Computed values

Calculations on Sb substituting for S in 2H-WS2 (P63/mmc) (under +2.4% of biaxial strain in the (0001) plane, 1 in 16) with PBE+D3(BJ) yield a length of lattice vector a of 3.229 Å, a c-axis lattice parameter of 12.22 Å, an average bond length at the dopant site (3 nearest neighbors) of 2.756 Å and an atomic volume change ΔΩ/Ω0 of 1.387 %.
Calculations on the tin germanide SnGe (P3m1, #156) with r²SCAN yield a length of lattice vector a of 4.332 Å and a c-axis lattice parameter of 10.71 Å.
With GGA-PBE, we obtain for Zn(Ag) (site 2 of 2) in orthorhombic Ag3Sn (substitution level 1/24) a length of lattice vector a of 4.849 Å, a unit-cell parameter b of 6.090 Å, a c-axis lattice parameter of 5.253 Å, an average bond length at the dopant site (12 nearest neighbors) of 2.997 Å and an atomic volume change ΔΩ/Ω0 of -0.183 %.
Calculations on Sr2AgAuP2 (P-6m2) with GGA-PBE yield a length of lattice vector a of 4.395 Å and a c-axis lattice parameter of 8.472 Å.
With PBE+D3(BJ), we obtain for Fe(Mo) in molybdenite (MoS2) (P63/mmc, #194) (substitution level 1/8) a length of lattice vector a of 3.146 Å, a c-axis lattice parameter of 12.01 Å, an average bond length at the dopant site (6 nearest neighbors) of 2.323 Å and an atomic volume change ΔΩ/Ω0 of -0.598 %.
Calculations on VWN2 (P-6m2) with GGA-PBE yield a length of lattice vector a of 2.829 Å, a c-axis lattice parameter of 5.502 Å, a ρ_calc of 11.44 g/cm3, a mean nearest-neighbour distance of 2.126 Å and a minimum interatomic distance of 2.116 Å.
With GGA-PBE, we obtain for HfZr3O8 (Pmm2) a length of lattice vector a of 3.615 Å, a unit-cell parameter b of 7.227 Å and a c-axis lattice parameter of 5.268 Å.
Calculations on Sn(As) in As1 In2 Sb1 (P-4m2, #115) (substitution level 1/8) with r²SCAN yield a length of lattice vector a of 4.497 Å, a c-axis lattice parameter of 6.368 Å, an average bond length at the dopant site (4 nearest neighbors) of 2.792 Å and an atomic volume change ΔΩ/Ω0 of 1.250 %.
Calculations on P(Te) in β-Ag2Te (substitution level 1/8) with GGA-PBEsol yield a length of lattice vector a of 7.737 Å, a unit-cell parameter b of 4.442 Å, a c-axis lattice parameter of 8.841 Å, an average bond length at the dopant site (8 nearest neighbors) of 2.677 Å and an atomic volume change ΔΩ/Ω0 of -1.753 %.
With GGA-PBEsol, we obtain for Au a length of lattice vector a of 4.103 Å. In the lab, Au (Fm-3m) shows a = 4.1 Å (fcc, 298 K).
Calculations on Sn2Si4CGe5 (P1) with GGA-PBE yield a length of lattice vector a of 3.906 Å, a unit-cell parameter b of 6.923 Å and a c-axis lattice parameter of 10.55 Å.
Calculations on the hafnium zirconium oxide HfZrO4 (P21/c, #14) with GGA-PBE yield a length of lattice vector a of 5.871 Å, a unit-cell parameter b of 4.890 Å, a c-axis lattice parameter of 5.870 Å, a ρ_calc of 7.130 g/cm3, a mean nearest-neighbour distance of 2.104 Å and a lattice parameter β (conventional cell) of 112.7 degrees.
Calculations on Ti2SiGe (Pm) with GGA-PBEsol yield a length of lattice vector a of 7.528 Å, a unit-cell parameter b of 3.622 Å and a c-axis lattice parameter of 8.782 Å.
Calculations on δ′-Ti2N (I41/amd, #141) with GGA-PBEsol yield a length of lattice vector a of 4.107 Å and a c-axis lattice parameter of 8.774 Å. In experiments on Ti2N (I41/amd), a = 4.14, c = 8.805 Å (δ', 298 K, nominal composition, outside single-phase range).
With r²SCAN, we obtain for F(O) (site 3 of 4) in K6 O7 Si2 (P21/c, #14) (substitution level 1/14) a length of lattice vector a of 6.598 Å, a unit-cell parameter b of 8.977 Å, a c-axis lattice parameter of 10.87 Å, an average nearest-neighbor distance at the doped site of 1.688 Å and an atomic volume change ΔΩ/Ω0 of 5.327 %.
Calculations on GeSiO4 (P-421m) with LDA yield a length of lattice vector a of 4.268 Å and a c-axis lattice parameter of 5.555 Å.